Simulation summary

We ran HSE06 on r²SCAN geometries on a Zn atom (bonded to 3 O and 1 H; to 4 O without the defect; 1.67 Å from the defect) at an O vacancy holding one H (charge +1; as H on metal; the missing O was bonded to 2 Ga and 1 Zn; nearest metals Zn at 2.2 Å, Ga at 2.2 Å, Ga at 2.4 Å, Zn at 2.8 Å and Ga at 3.2 Å) in amorphous InGaZnO4 (remark: such values missed their lab check; a learned potential made the glass) and found that its electric quadrupole interaction constant C_Q(⁶⁷Zn) is 19.2 MHz.